First-principles data

optB88-vdW//rev-vdW-DF2 run on MoO2 adspecies on the Si termination of Mo3Si(110) (remark: the same calculation in rev-vdW-DF2 missed its lab check) finished: adsorption energy E_ads (negative = bound) = -5.75 eV, formation energy relative to Mo(s), H2O(g) and H2(g) = -1.77 eV
DFT (r2SCAN) run on trigonal SiO2 in No. 152, α-quartz phase, tensile loading in the [2-1-13] direction, remaining stresses relaxed to zero (remark: the indices depend on the axes' setting, which may be turned 180° about c from the usual one) finished: elastic strain energy per atom under a tensile strain of 31.2% = 522.0 meV/atom, elastic strain energy per atom under a tensile strain of 31.9% = 542.4 meV/atom
a collision-limit estimate on ωB97M(2)//PBE0-D3(BJ) with Lindemann falloff run on gas-phase reaction Al(iPr-amd)Cl2 → Al(CH3CH(CH3)NC(CH3)NCHCH3)Cl2 + CH3, iPr-amd: N,N'-diisopropylacetamidinate (remark: not checked against measurements) finished: upper-limit log10 k (k in s⁻¹) at 300 °C with 100 Pa of N2 as bath gas = -11.2
ωB97M-V//ωB97X-D3(BJ) run on the gas-phase ion-pair formation e⁻ + nBuOH → nPr⁺ (rearranged) + CH2OH⁻ + e⁻, parent molecule: 1-butanol (remark: not checked against measurements) finished: thermochemical threshold at 0 K = 10.92 eV